We ran LDA on intermetallic Pt2Cu3Au3 (space group P2/m, monoclinic) (m/n superlattice, m = 1, n = 1) and found that its density of states within about 0.4 eV of the Fermi level is 0.374 states/eV per atom.
When TiTaRe2Mo2 (space group Pm) (2 + 2 superlattice) is calculated with TM, the density of states within about 0.4 eV of the Fermi level is 1.050 states/eV per atom.
When VWBC (space group Pmm2, orthorhombic) (m/n superlattice, m = 2, n = 2) is calculated with PBEsol, the density of states within about 0.4 eV of the Fermi level is 0.494 states/eV per atom.
When intermetallic Ti2NbMo3 (space group C2/m, monoclinic) is calculated with WC, the density of states within about 0.4 eV of the Fermi level is 1.147 states/eV per atom.
When Zr4RhFe (space group I422) is calculated with MGGAC, the density of states within about 0.4 eV of the Fermi level is 0.942 states/eV per atom.
When niobium cobalt germanide (NbCoGe) (space group Pnma, orthorhombic) is calculated with BEEF-vdW, the density of states within about 0.4 eV of the Fermi level is 0.626 states/eV per atom.
We ran MVS on Hf2CSe (space group R3m, rhombohedral) and found that its density of states within about 0.4 eV of the Fermi level is 0.137 states/eV per atom.
When intermetallic Hf8VMo (space group P2/m, monoclinic) (m/n superlattice, m = 1, n = 1) is calculated with HSE06, the density of states within about 0.4 eV of the Fermi level is 0.652 states/eV per atom, the spin polarisation near the Fermi level is -4.04 % and the largest spin moment on one atom is 2.357 μB.
We ran r2SCAN on ordered IrSn0.5Ge0.5 (space group Pmma, orthorhombic) (m/n superlattice, m = 1, n = 1) and found that its density of states within about 0.4 eV of the Fermi level is 0.366 states/eV per atom.
When MnPd4Cu3 (space group P4/mmm) is calculated with PBEsol+SOC, the density of states within about 0.4 eV of the Fermi level is 0.510 states/eV per atom, the largest spin moment on one atom is 3.818 μB and the largest orbital moment on one atom, in size is 0.016 μB.
We ran mBEEF on tantalum manganese boride (TaMn2B) (space group Cmcm, orthorhombic) and found that its density of states within about 0.4 eV of the Fermi level is 0.668 states/eV per atom.
We ran LDA (VWN) on NbS2 (niobium disulfide) (space group R-3m, rhombohedral) and found that its density of states within about 0.4 eV of the Fermi level is 0.530 states/eV per atom.
We ran LDA on HfScGa4 (space group Pmma) (2 + 2 superlattice) and found that its density of states within about 0.4 eV of the Fermi level is 0.341 states/eV per atom.
We ran WC on Sb3TeS (space group P2/m, monoclinic) (m/n superlattice, m = 1, n = 1) and found that its density of states within about 0.4 eV of the Fermi level is 0.445 states/eV per atom.
We ran r²SCAN-L on bct tin (space group I4/mmm, tetragonal) and found that its density of states within about 0.4 eV of the Fermi level is 0.566 states/eV per atom.
When Ta3W3Au2 (space group R32) (1 + 1 superlattice) is calculated with PBEsol, the density of states within about 0.4 eV of the Fermi level is 1.031 states/eV per atom, the shear modulus (Hill average) is 83.78 GPa, the Young's modulus (Hill average) is 226.0 GPa, the highest zone-centre vibration of the computed cell is 242.6 cm⁻¹, the Poisson's ratio (Hill average) is 0.349 and the longitudinal speed of sound in a polycrystal is 4.402 km/s.